{"compound": "m-HfO2", "system": "substitutional Tc on the Hf site, lowest formation energy configuration for each q", "method": "DD-r2SCAN", "remark": "not checked against measurements", "defect relaxation volume for q = 0 [Å3]": -0.9}
{"compound": "diamond cubic elemental silicon", "space_group": "Fd-3m, no. 227", "system": "Sb_{Si}–H_{i} pair, most stable configuration of each charge state", "method": "r2SCAN meta-GGA", "defect relaxation volume for q = 0 [Å3]": 13.6, "rate of change of formation energy with (001) in-plane biaxial tensile strain at charge 0 [meV/%]": -104, "strain derivative of the defect formation energy for uniaxial stress along [110] (tensile strain positive), charge state 0, minimum over defect orientations [meV/%]": -54, "maximum ∂E_form/∂ε over orientations, uniaxial tension along [110] with lateral relaxation, charge state 0 [meV/%]": -44}
{"compound": "4H-SiC", "space_group": "P63mc", "system": "interstitial Si, in its lowest form at each charge", "method": "r2SCAN meta-GGA", "remark": "not checked against measurements", "defect relaxation volume for q = 0 [Å3]": 15.4, "rate of change of formation energy with (001) in-plane biaxial tensile strain at charge 0 [meV/%]": -247, "strain derivative of the defect formation energy for uniaxial stress along [100] (tensile strain positive), charge state 0, minimum over defect orientations [meV/%]": -139, "maximum ∂E_form/∂ε over orientations, uniaxial tension along [100] with lateral relaxation, charge state 0 [meV/%]": -20}